Calculations on ZnCd2O3 in Cc with PBEsol yield a formation energy from the elements of -1.15 eV atom⁻¹.

Calculations on V₃Mo₃Ge₂Si in P-62m with r2SCAN yield a formation energy from the elements of -0.29 eV atom⁻¹.

Calculations on Cs₂SnCl₄Br₂ in I4/mmm with PET-MAD-S 1.6 (machine-learned potential) yield a formation energy from the elements of -1.73 eV atom⁻¹.

Calculations on SrAg2Se2 in P-3m1 with HSE06 yield a formation energy from the elements of -1.03 eV atom⁻¹.